Computed values

Crystal & Symmetry & Functional & Result \\
\hline
monoclinic Rb2Ge2O5 & C2/c, monoclinic & hybrid DFT (HSE06) & V/N 20 Å³ per atom \\
tetragonal Ga2SbP & P-4m2, tetragonal & DFT (r2SCAN) & electronic dielectric permittivity εel (r2SCAN meta-GGA) 12.59 \\
triclinic Ca5Co3Si4O16 & P-1, triclinic & DFT (r2SCAN) & largest atom-resolved magnetic moment 2.59 μ_B; μ_0M_s 0.00 T; energy of the lowest non-ferromagnetic order relative to the ferromagnetic state -2 meV per magnetic atom \\
TiMoN2 & P63/mmc & DFT (r2SCAN) & Wulff-averaged surface energy 1.18 J/m²; equilibrium crystal shape (ECS) flatness 1; elongation of the Wulff shape 1.18; particle sphericity from the Wulff construction 0.947; formation energy of a 5 nm nanoparticle -0.951 eV atom⁻¹ \\